Calculated properties

When non-crystalline Te0.86Sb0.08As0.06 is calculated with r²SCAN+rVV10 (remark: a learned potential made the glass), the harmonic specific heat at 100 K is 0.172 J/(g K), the harmonic specific heat at 150 K is 0.187 J/(g K), the harmonic specific heat at 200 K is 0.193 J/(g K), the harmonic specific heat at 250 K is 0.196 J/(g K), the harmonic specific heat at room temperature is 0.197 J/(g K) and the harmonic specific heat at 400 K is 0.199 J/(g K).

When amorphous Si52B48 oxynitride with 21% N is calculated with r²SCAN+rVV10 (remark: a learned potential made the glass), the electronic dielectric constant is 2.36 and the static dielectric constant is 4.05.